{"compound": "o-hafnium oxide", "space_group": "No. 29", "system": "point defect Sc_Hf, charge +1, spin 1, about C1 symmetry, nucleus: O with 1 Sc at 2.15 Å and 2 Hf at 2.23 to 2.25 Å, with the most spin, mean of 2 alike", "method": "r2SCAN on HSE06 geometries", "remark": "a lower, rearranged state exists; the electron may be partly the host's own", "quadrupole coupling eQVzz/h of ¹⁷O [MHz]": -11.7, "net spin on the atom (in its Voronoi cell) [electrons]": 0.711}
{"compound": "monoclinic zirconia", "space_group": "No. 14", "system": "N_O–Ta_Zr, charge +1, spin 1/2, on the O site with 3 Zr at a mean 2.09 Å, about C1 symmetry, nucleus: O with 3 Zr at 2.03 to 2.18 Å, 2.81 Å from the atom with the most spin", "method": "r2SCAN on HSE06 geometries", "remark": "this charge is never the stable one", "quadrupole coupling eQVzz/h of ¹⁷O [MHz]": -0.79, "net spin on the atom (in its Voronoi cell) [electrons]": 0.032}